Computed values

| Compound | Space group | Case | Method | Remark | Isotropic ¹⁷O hyperfine coupling a [MHz] | Axial ¹⁷O hyperfine coupling b (A∥ = a + 2b) [MHz] | Quadrupole coupling eQVzz/h of ¹⁷O [MHz] | Net spin on the atom (in its Voronoi cell) [electrons] |
|---|---|---|---|---|---|---|---|---|
| α-quartz SiO₂ | P3₂21 | Liᵢ–Hf_{Si} center, charge 0, spin 1/2, about C2 symmetry, nucleus: O with 2 Si at 1.61 Å, 3.43 Å from the atom with the most spin, mean of 2 alike | PBEsol on HSE06 geometries | this charge is never the stable one | -31.2 | -0.89 | -5.24 | 0.036 |